{"formula": "Ge dangling bond with mixed back-bonding (two Si, one Ge) near SiO₂-covered relaxed Si₀.₅Ge₀.₅(001)", "case": "0.9 Å into the Si0.5Ge0.5 from interface 1, total charge 0, reaction: Ge• + H2S → Ge-SH + H", "xc": "HISS", "remark": "one path at one site in one model; the released atom ends up bonded, not free; r2SCAN's zero-point terms may not suit the hybrids; not checked against measurements", "transition-state energy relative to the isolated neutral dangling bond and gas-phase H₂S [eV]": 1.30}